compound; case; functional; remark; result
bare W(100); one impact of a neutral 8 eV He atom, incident along the normal, on a line that passes 1.36 Å from W at the top and 1.23 Å from W 1.5 Å below the top, slab at 0 K, depths below the host's highest atom, negative above it; r2SCAN molecular dynamics; one trajectory, not a mean; "projectile KE after 25.4 fs 1.04 eV; projectile KE after 31 fs 1.07 eV; projectile KE after 38.9 fs 5.13 eV; projectile KE after 46.7 fs 6.51 eV; projectile KE after 50.3 fs 6.74 eV; projectile KE after 57.5 fs 6.85 eV"
clean Si(100)-p(2×2) (buckled dimers) + 10.2 Cl/nm²; one impact of a neutral 25 eV Ar atom, incident along the normal, aimed at a point 0.1 Å from the highest Si atom, on a line that passes 1.85 Å from Cl 1.0 Å above the top and 0.10 Å from Si at the top, slab at 0 K, depths below the host's highest atom, negative above it; r2SCAN molecular dynamics; one trajectory, not a mean; "projectile KE after 53 fs 1.08 eV; projectile KE after 77.9 fs 1.44 eV; projectile KE after 101.9 fs 1.45 eV; projectile KE after 125.9 fs 1.43 eV"